First-principles data

When a 5-atom Pd cluster on bare β-Mo2N(001) (lowest form found, unreacted with the surface) is calculated with RPBE (remark: the same calculation in r2SCAN+rVV10 missed its lab check; this method wrongly makes the bulk metal magnetic), the energy per atom relative to the bulk metal is -0.20 eV.
We ran r2SCAN+rVV10//rev-vdW-DF2 on the reaction HBr* + O* → OH* + Br* on Si-terminated Mo5Si3(110) (remark: not checked against measurements) and found that its reaction energy (each species adsorbed separately) is -1.42 eV.